Computed values

| Crystal | Method | Remark | Electron Schottky barrier [eV] | Hole Schottky barrier [eV] |
|---|---|---|---|---|
| NbPd3(112) (I4/mmm) on top of HfO2(210) (Pca2_1) | r2SCAN+rVV10 with HSE06 band edges | this method failed a lab check: a barrier's change between two metals on one substrate | 2.23 | 3.81 |
| PdTe2/AlN(0001) Schottky contact | r2SCAN with HSE06 band edges | this method failed its lab check | 2.21 | 3.40 |